Calculated properties

Task: estimate the HSE06 result for Hf2S (space group P63/mmc) (-2.4% uniaxial strain along [1-100]) (remark: doubtful).
Answer: density of states within about 0.2 eV of the Fermi level 0.353 states/eV per atom

Q: What does HSE06 give for CrIr3 (space group Pm-3m) (remark: doubtful)?
A: The density of states within about 0.2 eV of the Fermi level is 0.502 states/eV per atom, the spin polarisation near the Fermi level is 38.28 % and the largest spin moment on one atom is 2.990 μB.

Q: What does r2SCAN+SOC give for trigonal Ti₃TaTl₂C₂ (space group P3m1, No. 156) (pressure: 3 GPa)?
A: The density of states within about 0.2 eV of the Fermi level is 0.329 states/eV per atom.

Q: What does SCAN give for tetragonal Sc₃CoPt₂ (space group P4/mmm, No. 123) (biaxial ε∥ = +0.75%, (001) plane)?
A: The density of states within about 0.2 eV of the Fermi level is 0.378 states/eV per atom.

Q: What does SCAN+rVV10 give for orthorhombic vanadium monosulfide (space group Pnma, No. 62) (+1.6% strain along the [100] axis, no transverse cell relaxation)?
A: The density of states within about 0.2 eV of the Fermi level is 0.892 states/eV per atom.

Task: estimate the PBEsol result for cubic Nd₃FeSn (space group Pm3̄m, No. 221) (remark: doubtful).
Answer: density of states within about 0.2 eV of the Fermi level 4.290 states/eV per atom, spin polarisation near the Fermi level 91.18 % and largest spin moment on one atom 3.080 μB

Q: What does PBEsol give for orthorhombic Fe₃PtPd₂Ni₂ (space group Amm2, No. 38) (biaxial ε∥ = -1%, (010) plane)?
A: The density of states within about 0.2 eV of the Fermi level is 0.794 states/eV per atom, the spin polarisation near the Fermi level is -60.17 % and the largest spin moment on one atom is 2.963 μB.

Q: What does v2-sregTM give for cubic CoRu₂Sb (space group Fm3̄m, No. 225) (biaxial ε∥ = +3%, (111) plane)?
A: The density of states within about 0.2 eV of the Fermi level is 0.704 states/eV per atom, the mean Fermi velocity is 2.877 10⁵ m/s, the spin polarisation near the Fermi level is 55.93 % and the largest spin moment on one atom is 1.762 μB.

Task: estimate the r2SCAN result for monoclinic MgCuF₆ (space group C2/m, No. 12).
Answer: density of states within about 0.2 eV of the Fermi level 0.430 states/eV per atom

Q: What does PBEsol give for Li3BiS4 (space group I4/mmm)?
A: The density of states within about 0.2 eV of the Fermi level is 0.738 states/eV per atom.

Task: estimate the LDA result for tetragonal Hf₅TaAg₂ (space group P4̄m2, No. 115) (under uniaxial strain of +2.4% in the [001] direction).
Answer: density of states within about 0.2 eV of the Fermi level 0.975 states/eV per atom

Q: What does PBEsol give for Zn2LaSi2 (space group P4/mmm) (on the lattice of Mg2LaSi2)?
A: The density of states within about 0.2 eV of the Fermi level is 0.348 states/eV per atom.